PrAlO3 (space group Pm-3m), no spin | DFT-PBE | mass density 6.56 g/cm3
chalcopyrite N2SnZn | DFT-r2SCAN | mass density 6.53 g/cm3 | decomposition energy (negative if stable) 8 meV atom⁻¹ | E_coh 3.66 eV atom⁻¹
KNbWO6 (space group P41) | DFT-r2SCAN | mass density 4.83 g/cm3 | decomposition energy (negative if stable) -1 meV atom⁻¹ | E_coh 6.18 eV atom⁻¹
MoNaO6V (space group Cm, monoclinic) | DFT-r2SCAN | mass density 3.81 g/cm3 | decomposition energy (negative if stable) 3 meV atom⁻¹ | E_coh 5.47 eV atom⁻¹
ordered FeGa0.5Al1.5 (space group P4mm, tetragonal) | DFT-r2SCAN | mass density 5.67 g/cm3 | E_coh 4.01 eV atom⁻¹ | density of states at the Fermi level 0.04 per eV per atom
F6Hg2LaMo (space group Fm-3m, cubic) | r²SCAN+U | mass density 6.96 g/cm3 | decomposition energy (negative if stable) 170 meV atom⁻¹
C2H5SBr (space group P2_1, monoclinic) | r²SCAN+D4 | mass density 2.08 g/cm3 | decomposition energy (negative if stable) 69 meV atom⁻¹
BaIr2Ga2 (space group I4/mmm), no spin | DFT-r2SCAN | mass density 10.68 g/cm3 | E_coh 4.97 eV atom⁻¹ | density of states at the Fermi level 0.22 per eV per atom
Br3PdTl (space group Cmcm, orthorhombic) | r²SCAN+rVV10 | mass density 6.84 g/cm3 | decomposition energy (negative if stable) 24 meV atom⁻¹ | E_coh 2.85 eV atom⁻¹
Co4MnTh (space group P6_3mc, hexagonal) | DFT-r2SCAN | mass density 9.82 g/cm3 | E_coh 4.73 eV atom⁻¹ | density of states at the Fermi level 0.70 per eV per atom
MnO3Zn2 (space group Cm, monoclinic) | r²SCAN+U | mass density 5.25 g/cm3 | decomposition energy (negative if stable) 13 meV atom⁻¹
CoMn2F6 (space group P-1) | r²SCAN+U | mass density 4.15 g/cm3
Fe2O3 (space group Cc) | DFT-PBE | mass density 3.52 g/cm3 | decomposition energy (negative if stable) 29 meV atom⁻¹ | E_coh 5.09 eV atom⁻¹ [measured: Fe2O3 (R-3c): cohesive energy 5.04 eV per atom (heats of formation); Fe2O3 (haematite, R-3c): density 5.2 g/cm³]
AuCsHg (space group Imm2, orthorhombic) | DFT-PBE | mass density 8.54 g/cm3 | decomposition energy (negative if stable) 55 meV atom⁻¹ | E_coh 1.54 eV atom⁻¹
AgCsO (space group Cmcm, orthorhombic) | r²SCAN+rVV10 | mass density 5.63 g/cm3 | decomposition energy (negative if stable) 94 meV atom⁻¹ | E_coh 3.06 eV atom⁻¹ [measured: AgCsO (KAgO type, I-4): density 5.1 g/cm³ (directly measured density)]
MoSTa (space group P4/nmm, tetragonal) | r²SCAN+rVV10 | mass density 10.36 g/cm3 | E_coh 6.38 eV atom⁻¹ | density of states at the Fermi level 0.713 per eV per atom
Mo2NH (space group I41/amd) | DFT-r2SCAN | mass density 9.14 g/cm3 | decomposition energy (negative if stable) 83 meV atom⁻¹ | E_coh 4.80 eV atom⁻¹ | density of states at the Fermi level 0.47 per eV per atom
orthorhombic LaGaO3 (space group Pnma) | DFT-r2SCAN | mass density 7.21 g/cm3 | decomposition energy (negative if stable) -16 meV atom⁻¹ | E_coh 6.02 eV atom⁻¹ [measured: density 7.208 g/cm³ (perovskite, from unit-cell volume)]
CrFeLu2Si4 (space group Amm2, orthorhombic), no spin | DFT-r2SCAN | mass density 7.41 g/cm3 | E_coh 4.82 eV atom⁻¹ | density of states at the Fermi level 1.31 per eV per atom
Cu2O5S (space group Fddd, orthorhombic) | DFT-r2SCAN | mass density 4.47 g/cm3 | decomposition energy (negative if stable) 42 meV atom⁻¹ | E_coh 4.18 eV atom⁻¹ [measured: Cu2O5S (dolerophanite, C2/m): density 4.17 g/cm³ (specific gravity)]
CaCdPd2 (space group Cmcm, orthorhombic) | DFT-r2SCAN | mass density 7.48 g/cm3 | decomposition energy (negative if stable) 87 meV atom⁻¹ | E_coh 3.37 eV atom⁻¹ | density of states at the Fermi level 0.38 per eV per atom
SnAs2Te4 (space group R-3m) | r²SCAN+rVV10 | mass density 6.35 g/cm3 | decomposition energy (negative if stable) 30 meV atom⁻¹ | E_coh 2.86 eV atom⁻¹
Bi2O2Se (space group Pnma) | r²SCAN+D4 | mass density 8.80 g/cm3 | decomposition energy (negative if stable) 91 meV atom⁻¹
PH2Cl (space group P21/c) | r²SCAN+D4 | mass density 1.67 g/cm3 | decomposition energy (negative if stable) 96 meV atom⁻¹
LuNiPb (space group P-62m, hexagonal) | DFT-r2SCAN | mass density 12.34 g/cm3 | decomposition energy (negative if stable) -5 meV atom⁻¹ | E_coh 4.37 eV atom⁻¹ | density of states at the Fermi level 0.34 per eV per atom
FMo2O4 (space group C2/c, monoclinic) | r²SCAN+U | mass density 4.12 g/cm3
C5Lu4Ni2 (space group Pmm2, orthorhombic) | DFT-r2SCAN | mass density 10.13 g/cm3 | decomposition energy (negative if stable) -22 meV atom⁻¹ | E_coh 6.39 eV atom⁻¹ | density of states at the Fermi level 0.20 per eV per atom
CuCr2O7 (space group C2/c) | DFT-PBE | mass density 2.25 g/cm3 | decomposition energy (negative if stable) -1 meV atom⁻¹ | E_coh 4.83 eV atom⁻¹
Cs3Li2Mn3Se6 (space group F222, orthorhombic) | DFT-r2SCAN | mass density 4.40 g/cm3 | E_coh 3.37 eV atom⁻¹ | density of states at the Fermi level 0.308 per eV per atom
K2AlF5 (space group P4/mmm) | DFT-r2SCAN | mass density 2.59 g/cm3 | decomposition energy (negative if stable) -2 meV atom⁻¹ [measured: K2AlF5 (K2AlF5-2, orthorhombic Pbcn): density 2.959 g/cm³ (single crystal, 293 K, X-ray density, single-crystal X-ray diffraction)]
BNa2O3Rb (space group Pmmn, orthorhombic) | r²SCAN+rVV10 | mass density 2.46 g/cm3 | decomposition energy (negative if stable) 222 meV atom⁻¹ | E_coh 4.52 eV atom⁻¹
Cl3CsNi (space group P6_3/mmc, hexagonal) | r²SCAN+U+rVV10 | mass density 3.82 g/cm3 | decomposition energy (negative if stable) -59 meV atom⁻¹